Simulation summary

At the PBEsol level, a neutral Pt interstitial in Pt3In7 [Im-3m] (40-atom cell, In-rich) shows a formation energy of 2.31 eV. At the vdW-DF2 level, the (100) surface plane of Ge2Si [I-4m2] (8.0-Å-thick slab passivated with hydrogen) shows an electron affinity of 3.65 eV. At the MACE-MPA-0+D3(BJ) (machine-learned potential) level, a neutral Mg vacancy (site 1 of 2) in Mg5ZnO6 [P31m] (36-atom cell, from the pure elements) shows a formation energy of 7.31 eV. According to HSE06, a V_S^{0} center (next to 1 Hf and 2 Sn) in a sheet of Hf2SnS6 (27-atom simulation cell) (remark: doubtful) has an electron affinity of 5.02 eV. At the optB88-vdW level, the (11-20) surface of AuCu3OS [R3m] (6.6 Å film) shows an ionization energy of 5.48 eV. According to HSE06+D3(BJ), Sc2S2Se [I-4m2] has a calculated band gap of 1.27 eV. According to r2SCAN, the (11-20) surface plane of Pb4SnSe5 [R-3m] (8.6 Å thick) has a calculated smallest direct gap of 1.099 eV. According to RPBE, a V_H^{0} center (site 1 of 2) in a sheet of CaH4CdO4 (20-atom cell, μi = μi(pure element)) has a formation energy of 2.71 eV. According to PBE+D3, the (0001) surface of alpha-Ga2O3 [R-3c] (6.8 Å film) (remark: doubtful: it includes the strain energy of another functional's geometry) has a surface energy of 1.12 J/m2. According to r2SCAN, a V_S^{0} center (site 1 of 3) in ordered TiS1.5Se0.5 [P3m1] (24-atom simulation cell) (remark: doubtful) has a density of states within about 0.4 eV of the Fermi level of 0.423 states/eV per atom. According to PET-MAD-S 1.6 (machine-learned potential), the (11-20) surface plane of CdHgSSe [P3m1] (8.5 Å thick) has a surface energy of 0.25 J/m2. At the BLYP level, Ru substituting for In (site 4 of 4) in In4AlP5 [Cm] (1 in 12) (remark: doubtful) shows a net spin moment of the cell of 0.964 μB and a largest spin moment on one atom of 0.446 μB. At the PET-OMat-S (machine-learned potential) level, a V_N^{0} center (site 2 of 4) in GeSi2N4 [P2_1/m] (28-atom cell, μi = μi(pure element)) shows a formation energy of 4.03 eV. At the PBE+D3 level, Cu2In2STe3 [C2] (remark: doubtful: the gap is so narrow that the bands may be crossed or inverted) shows a calculated band gap of 0.05 eV. According to PBE+D3(BJ), a 2D sheet of CeLaTe6 [Amm2] (1-layer) has a net magnetic moment of 0.05 μB/atom. At the PBE level, GaAl2PSb2 [P3m1] shows a volume of 26.8 Å³/atom.